| compound | space group | system | method | result | experimental value |
|---|---|---|---|---|---|
| BaKSb | #189 | - | r²SCAN+rVV10 | ρ_calc 4.11 g cm⁻³; energy above the lowest-energy combination of other phases 60 meV/atom; E_coh 2.95 eV atom⁻¹ | - |
| MnRb₂Br₄ | #139 | - | r²SCAN+U+rVV10 | ρ_calc 3.81 g cm⁻³; energy above the lowest-energy combination of other phases 9 meV/atom | - |
| inverse spinel In₂MgS₄ | #74 | - | r²SCAN | high-frequency dielectric constant ε∞ (r2SCAN) 6.22 | - |
| ThCaB₂N₄ | #155 | - | r²SCAN+rVV10 | mean atomic volume 11.8 Å^3/atom | - |
| ZrSc₃P₄ | #12 | - | r²SCAN | ΔEf -1.68 eV atom⁻¹ | - |
| FeW₂B₂ | #127 | - | r²SCAN | calculated band-gap energy 0.00 eV | - |
| TaW4SiB2 | C2/m | no spin | GGA-PBE | ρ_calc 15.39 g cm⁻³; E_coh 7.73 eV atom⁻¹; density of states at the Fermi level 0.49 per eV per atom | - |
| UTiO5 | C2/c | - | r²SCAN+rVV10 | calculated band-gap energy 2.14 eV | - |
| Cu₂BiO₄ | #88 | - | r²SCAN | ρ_calc 8.19 g cm⁻³; energy above the lowest-energy combination of other phases -21 meV/atom; E_coh 4.00 eV atom⁻¹ | - |
| PdTlCl₃ | #63 | - | r²SCAN+rVV10 | highest magnetic moment on any atom 1.09 μ_B; Js 0.00 T; E(lowest non-FM order) − E(FM) -137 meV per magnetic atom | - |
| YS₂ | #14 | - | HSE | calculated minimum direct band gap 1.97 eV; ρ_calc 4.23 g cm⁻³; energy above the lowest-energy combination of other phases 34 meV/atom | YS2 (phase not stated): density = 4.35 g/cm³ (x-ray) |
| cotunnite PbCl₂ | #62 | - | HSE | magnetization M 0.00 μB/atom | - |
| KLi2Sb | Pmmn | - | GGA-PBE | ρ_calc 2.59 g cm⁻³; energy above the lowest-energy combination of other phases -10 meV/atom; E_coh 2.27 eV atom⁻¹ | - |
| MnCa₄O₅ | #71 | - | r²SCAN+U | magnetization M 0.00 μB/atom | - |
| YBiTe3 | P3m1 | - | HSE | calculated band-gap energy 1.38 eV | - |
| Ni₅Ba₅F₂₉ | #1 | - | r²SCAN+U | mean atomic volume 13.9 Å^3/atom | - |